1. InPd₃Sb₂ in P2₁/m, monoclinic: DFT-r2SCAN CIELAB lightness 82, a* coordinate in CIELAB color space 0.00, b* coordinate in CIELAB colour space 4, C* 4
2. C13H17ClN2O3S in P-1: r²SCAN+rVV10 average Bader volume per C atom 8.6 Å³, average Bader volume per H atom 5.7 Å³, average Bader volume per O atom 14.6 Å³, average Bader volume per N atom 12.8 Å³, average Bader volume per S atom 29.0 Å³, average Bader volume per Cl atom 30.4 Å³
3. Al₃MnRh₂Ti₃ in P-62m, hexagonal: DFT-r2SCAN net spin moment 0.00 μ_B/atom
4. CsCuS₃U in Cmcm, orthorhombic: r²SCAN+rVV10 magnetic moment on the copper atom -0.04 μB, magnetic moment on the uranium atom 1.92 μB
5. CdCl₂Cs₂O₆V₂ in Cm, monoclinic: DFT-r2SCAN single-crystal elastic constant C46 -0.4 GPa
6. Ge₂SbTe₃Y₆ in C2/m, monoclinic: r²SCAN+rVV10 CIELAB lightness 66, a* coordinate in CIELAB color space 1, b* coordinate in CIELAB colour space 3, C* 3
7. MoS₆Ta₂ in C2/m, monoclinic: r²SCAN+rVV10 CIELAB lightness 69, a* coordinate in CIELAB color space -5, b* coordinate in CIELAB colour space 0.00, C* 5
8. NTc₂ in P6₃/mmc, hexagonal: DFT-r2SCAN orbital-resolved DOS at EF for Tc 4d (eV⁻¹ per Tc atom) 0.59, orbital-resolved DOS at EF for N 2p (eV⁻¹ per N atom) 0.17
9. BNa₂O₃Tl in Pmmn, orthorhombic: DFT-r2SCAN ΔE(VB1–VB2) 0.00 eV
10. MoPtTiZr in F-43m, cubic: DFT-r2SCAN unscreened free-carrier plasma energy ħω_p 3.44 eV, position of the lowest plasmon resonance 14.21 eV, solar absorptivity of the opaque material 38 %, T_vis of a 10 nm film 14 %, average imaginary part of the interband relative permittivity (800–2500 nm) 50
11. Br₇InNa₂Pb₂ in Imm2, orthorhombic: DFT-HSE06 calculated band gap Eg 2.67 eV
12. ordered Ba₀.₅Sr₂.₅Bi₂ in C2/m, monoclinic: r²SCAN+rVV10 zz component of the Ba electric-field-gradient tensor in its principal axis system 12.1 ×10²¹ V/m², asymmetry parameter of the electric field gradient at Ba 0.42, Ba quadrupolar coupling constant CQ (absolute value) 69.1 MHz, highest-frequency Ba NQR line 35.6 MHz